First-principles data

AMSET without the carriers' screening of phonons (r2SCAN's bands fitted to HSE06's, with spin-orbit coupling) predicts that Sn2GeTe3 (P3m1) (temperature: 600, bands: hse06, carriers: electrons, doping: 19) has an electron POP scattering rate at 600 K (undoped crystal) of 43.7 per ps and a S (AMSET, ne = 10¹⁹ cm⁻³, T = 600 K) of -305 μV/K.
AMSET without the carriers' screening of phonons (r2SCAN's bands fitted to HSE06's, with spin-orbit coupling) gives rhombohedral Sb2TeSe2 (R3m) (temperature: 600, bands: hse06, carriers: electrons, doping: 19) an electron POP scattering rate at 600 K (undoped crystal) of 70.2 per ps and a S (AMSET, ne = 10¹⁹ cm⁻³, T = 600 K) of -195 μV/K.